Simulation summary

Li2CuSb in F-43m / r2SCAN+rVV10 / shear modulus 41 GPa / Young's modulus 100 GPa
Sc6Ga2O in Fm-3m / r2SCAN / density 4.21 g/cm³ / energy above competing phases 47 meV/atom / cohesive energy 4.68 eV/atom / states at Fermi level 0.73 per eV per atom
SbAs3Se6 in P2_1 / DD-RSH-CAM with spin-orbit coupling / calculated excess of the least direct gap over the band gap by DD-RSH-CAM 0.12 eV
Ga4Sb3As in I-42m, interstitial O atom (O(i)) / r2SCAN+rVV10, against HSE06's band edges / defect's acceptor level, above the valence-band top 0.73 eV / defect's deepest level, from the nearer band edge 0.14 eV
Hf3ZrN2 in Amm2 / r2SCAN / calculated band gap 0.00 eV
EuZn2Sb2 in P-3m1, (10-13)-oriented surface / r2SCAN+rVV10 / work function 4.21 eV
BaCu3O4 in Cmmm, (001)-oriented surface / PET-MAD, on structures that it relaxed and DFT didn't (remark: on (001), next to Cu and O) / barrier to splitting gaseous H2 by a learned potential, which relaxed the structures 1.36 eV / barrier to splitting adsorbed H2 by a learned potential, which relaxed the structures 1.46 eV / transition-state energy for splitting H2 by a learned potential, which relaxed the structures 1.36 eV / energy of H2's fragments side by side by a learned potential, which relaxed the structures 1.26 eV
CaMnTeO6 in P312, (0001)-oriented surface / r2SCAN+U / adsorption energy of H2O on a metal or metalloid ion -1.22 eV / adsorption energy of NH3 on a metal or metalloid ion -1.11 eV / adsorption energy of H2O on a metal or metalloid ion less that of NH3 -0.11 eV
TbMgGa in P-62m, (10-10)-oriented surface / r2SCAN (remark: on the TbMgGa side of (10−10), with the saddle 0.23 eV below the gas) / barrier to splitting gaseous H2 in r2SCAN 0 eV
Lu3MgCo2 in P4/mmm / r2SCAN / bulk modulus 66 GPa
barium ditelluride (BaTe2) in I4/mcm / r2SCAN+rVV10 / density 5.63 g/cm³ / energy above competing phases -5 meV/atom / cohesive energy 3.84 eV/atom
MgAlCrO4 spinel in Imma / r2SCAN / volume 9.9 Å³ per atom
AgHg3Cl8 in P-1 / HSE06 / calculated least direct gap 1.69 eV / calculated band gap with spin-orbit coupling 1.63 eV
SrLa2Fe6Si6 in I4/mmm, (001) surface / r2SCAN / work function 1.52 eV
CuMgInTe3 in Cm, neutral Cu vacancy (VCu), Cu-rich / r2SCAN+rVV10 / formation energy 0.34 eV
rutile germania / LDA / mean surface energy of the equilibrium shape 1.57 J/m² / share of the equilibrium shape on its main form of face 31 % / flatness of the equilibrium shape 1 / elongation of the equilibrium shape 1.557 / sphericity of the equilibrium shape 0.93 / formation energy of a 5 nm particle -1.908 eV per atom
TaNbMo in Fmm2 / r2SCAN / net magnetic moment 0.00 μB per atom
tetragonal SrSnO3 in I4/mcm, (100) surface, on: cation / r2SCAN (remark: with the H2O split) / adsorption energy of H2O on a metal or metalloid ion -2.31 eV / adsorption energy of CO on a metal or metalloid ion less that of H2O 2.04 eV
La2TaN3 in Immm / r2SCAN / volume 16.3 Å³ per atom
Hf2Al in I4/mcm, (110)-oriented surface, slab: large / RPBE / adsorption energy of O by RPBE -3.07 eV
La2AgN in Cmcm, (001)-oriented surface / r2SCAN / surface energy 0.80 J/m²
RuW7S16 in Amm2 / HSE06+D3 / volume 16.8 Å³ per atom
GaTaO3 in C2/m / HSE06 / calculated band gap 3.06 eV
lanthanum yttrium oxide (LaYO3) in Ibca / r2SCAN / shear modulus 51 GPa / Young's modulus 136 GPa
Zr3SiO8 in I-42m, (001)-oriented surface / r2SCAN / adsorption energy of H2O -1.30 eV
Ti2SiC in P6_3/mmc / r2SCAN+rVV10 / shear modulus 132 GPa / Young's modulus 317 GPa
antifluorite dimagnesium carbide, interstitial Mn atom (Mn(i)) / the study of a defect (r2SCAN, against HSE06's band edges) / defect's formation energy in mid-gap, under the growth that favours it 3.21 eV / interstitial's formation energy in mid-gap, from its element 3.09 eV
Sc5Se6 in C2/m, compare: mixture / LDA against the same mixture relaxed again / energy in LDA above the mixture of its competing phases -24 meV per atom
AgBSe2 in I-42d, B-site Co (CoB) / r2SCAN, against HSE06's band edges / defect's acceptor level, above the valence-band top 0.65 eV / defect's deepest level, from the nearer band edge 0.65 eV
CrCu3Si8P12 in P1 / r2SCAN / net magnetic moment 0.00 μB per atom
LaPtAu in Pmma / r2SCAN+rVV10 / volume 22.4 Å³ per atom
NaAg7Cr8Hf8S32 in Fmm2 / r2SCAN / largest atomic moment 2.79 μB / magnetisation 0.00 T / lead of parallel spins over the best other order -8 meV per magnetic atom